Computed values

* MoN2 [No. 227]: PET-MAD-S 1.6 (machine-learned potential) average volume per atom 25.7 Å^3/atom